Ba_K in scheelite-type TcKO4 (growth conditions most conducive to defect formation) was studied in r2SCAN with HSE06 band edges (remark: further charges may be stable; Its formation energy is below zero at every Fermi level, so either the crystal takes up this defect in bulk, or a competing phase that would limit it isn't listed), where its midgap formation energy equals -1.42 eV.
Mg_Cd in ordered Mg0.25Cd0.75S (space group P-43m) (growth conditions most conducive to defect formation) was studied in r2SCAN+rVV10 with HSE06 band edges, where its midgap formation energy equals 0.07 eV.
Within r2SCAN with HSE06 band edges, F on O's site in Si2ON2 (space group Cmc21) (in the growth that favours it most) (remark: further charges may be stable) is found to have a midgap formation energy of 1.58 eV.
Se_S in HfS3 (space group Cmcm) (Wyckoff position 8g (0.2, 0.91, 0.25), chemical potential limit giving the lowest defect formation energy) was studied in r2SCAN+rVV10 with HSE06 band edges, where its midgap formation energy equals 0.14 eV.
C_As in BeSiAsP (space group Cc) (growth conditions most conducive to defect formation) was studied in r2SCAN with HSE06 band edges, where its midgap formation energy equals 1.71 eV.
Vac_Au in Ga2AuCuO4 (space group P-6m2) (growth conditions most conducive to defect formation) was studied in r2SCAN with HSE06 band edges, where its midgap formation energy equals -0.01 eV.
Vac_Se in ThOSe (space group P4/nmm) (growth conditions most conducive to defect formation) was studied in r2SCAN with HSE06 band edges (remark: further charges may be stable), where its midgap formation energy equals -0.99 eV.
F_S in InGeS3 (space group P-31m) (growth conditions most conducive to defect formation) was studied in r2SCAN+rVV10 with HSE06 band edges, where its midgap formation energy equals 0.94 eV.